Computed values

zinc-blende Ge₀.₅Si₀.₅, W-for-Ge substitution (WGe), optimal growth conditions for doping, W at -0.93 eV and Ge at 0 eV on a chemical-potential scale where the pure elements are 0 by r²SCAN with HSE06 band edges (remark: not checked against measurements) → formation energy at the VBM for charge state 0 4.34 eV, formation energy at the VBM for charge state -1 5.12 eV, formation energy at the VBM for charge state -2 6.19 eV, energy of defect formation with the Fermi level at the gap centre 4.34 eV
cubic strontium titanate, B-for-O substitution (BO), optimal growth conditions for doping, B at -0.77 eV and O at -4.62 eV on a chemical-potential scale where the pure elements are 0 by r²SCAN with HSE06 band edges (remark: an unsure finite-size correction; not checked against measurements) → formation energy at the VBM for charge state +5 -13.11 eV, energy of defect formation with the Fermi level at the gap centre -4.79 eV
ordered In₀.₁₂₅Al₀.₈₇₅N (Cm, no. 8), Ni interstitial (Niᵢ), ordered alloy phase, element-referenced nickel chemical potential: -0.6 eV by r²SCAN with HSE06 band edges (remark: a lower state may be missing; not checked against measurements) → formation energy at the VBM for charge state +2 0.56 eV, formation energy at the VBM for charge state +1 2.48 eV, formation energy at the VBM for charge state 0 5.14 eV, formation energy at the VBM for charge state -1 10.08 eV, formation energy at the VBM for charge state -2 14.94 eV, energy of defect formation with the Fermi level at the gap centre 4.74 eV
3C-silicon carbide, Nb-for-C substitution (NbC), optimal growth conditions for doping, Nb at -1.08 eV and C at -0.33 eV on a chemical-potential scale where the pure elements are 0 by r²SCAN with HSE06 band edges (remark: not converged with the cell's size; not checked against measurements) → formation energy at the VBM for charge state +2 6.37 eV, formation energy at the VBM for charge state +1 7.23 eV, formation energy at the VBM for charge state -1 12.10 eV, energy of defect formation with the Fermi level at the gap centre 8.34 eV
ordered Sc₀.₁₂₅Al₀.₈₇₅N (Cm, no. 8), Si-for-N substitution (SiN), ordered alloy structure, 2a position with 4 bonds to Al averaging 1.94 Å in the host, growth conditions minimizing the defect formation energy, μ − μ(element) = 0 eV for Si and -2.61 eV for N by r²SCAN with HSE06 band edges (remark: the host itself is unstable; the chemical potentials are unsure; not checked against measurements) → formation energy at the VBM for charge state +2 1.06 eV, formation energy at the VBM for charge state +1 2.58 eV, formation energy at the VBM for charge state 0 4.83 eV, formation energy at the VBM for charge state -1 7.71 eV, formation energy at the VBM for charge state -2 13.49 eV, energy of defect formation with the Fermi level at the gap centre 4.83 eV
sinoite (disilicon dinitride oxide), Ca-for-Si substitution (CaSi), optimal growth conditions for doping, Ca at -3.19 eV and Si at -1.6 eV on a chemical-potential scale where the pure elements are 0 by r²SCAN with HSE06 band edges + a polaron self-interaction correction (remark: not converged with the cell's size; not checked against measurements) → formation energy at the VBM for charge state -1 8.97 eV
tetragonal PbTiO3 (P4mm), As on O's site, on the 1b site with 1 Ti neighbours at a mean 1.76 Å, in the growth that favours it most, with chemical potentials relative to the elements of -0.01 eV for As and -2.51 eV for O by r²SCAN with HSE06 band edges (remark: an unsure finite-size correction; not checked against measurements) → formation energy at the VBM for charge state +5 -2.83 eV
indium phosphide (InP), Be-for-In substitution (BeIn), optimal growth conditions for doping, Be at -0.22 eV and In at -0.22 eV on a chemical-potential scale where the pure elements are 0 by r²SCAN+rVV10 with HSE06 band edges (remark: not checked against measurements) → formation energy at the VBM for charge state +1 1.98 eV, formation energy at the VBM for charge state -1 1.30 eV, energy of defect formation with the Fermi level at the gap centre 0.59 eV